Computed values

Formula	Space group	Case	Functional	Remark	Isotropic part of the ¹³⁹La hyperfine tensor [MHz]	Anisotropic ¹³⁹La hyperfine coupling constant b (A∥ = a + 2b) [MHz]
hexagonal La2O3	P-3m1	Co on La's site, charge +1, spin 5/2, about C3v symmetry, nucleus: La with 7 O at 2.34 to 2.82 Å, 5.34 Å from the atom with the most spin	PBEsol on HSE06 geometries	hardly checked against measurements for such a metal; the isotropic part lacks core polarization	-0.20	0.17